First-principles data

DFT (r2SCAN) predicts that Si substituting for Ti at the coincidence interface of C54 TiSi2(001) with N-terminated TiN(111) (a single antisite atom per 1.38 nm², 7:19 in-plane cell ratio, misoriented by 4.2°, TiN strained -3.1%/-3.6%, shortest axis taken as a and longest as c) (remark: this method missed its lab check; an idealized interface, with no sites tried inside the TiN; may depend strongly on the coverage; the fracture surfaces are metastable; the host has moments that may be an artifact; the conductor would break within itself first) has a negative of the Rice–Wang embrittling potency for an antisite atom on the TiN fracture surface of -3.59 eV and a change in work of separation normalized by interface area, antisite atom on the TiN fracture surface of -0.42 J m⁻². RPBE+D4 predicts that substitutional Mo on a Si site at the tetragonal MoSi2(110)/bilayer-graphene coincidence interface (antisite coverage 1 atom per 0.71 nm², 4 surface cells matched to 13, twisted by 13.9°, graphene lattice strained 2.1% and 1.8%) (remark: the same calculation in r2SCAN missed its lab check; an idealized interface, with no sites tried inside the graphene; its dispersion energy is unsure; its electronic state is unsure) has a Rice-Wang change in the work of separation per antisite atom (negative if embrittling) (antisite atom on the graphene fracture surface) of 6.81 eV. DFT (r2SCAN) gives Al substituting for Cu at the coincidence interface of Al-terminated θ-CuAl2(001) with Ta-terminated WC-type TaN(0001) (TaN strained 0.1% and -3.7% to fit a 3:15 surface-cell match at 15°, antisite density one per 1.08 nm²) (remark: this method missed its lab check; an idealized interface, with no sites tried inside the TaN; the fracture surfaces are metastable; may depend strongly on the coverage; the host has moments that may be an artifact; the conductor would break within itself first) a negative of the Rice–Wang embrittling potency for an antisite atom on the CuAl2 fracture surface of -0.56 eV and a change in work of separation normalized by interface area, antisite atom on the CuAl2 fracture surface of -0.08 J m⁻².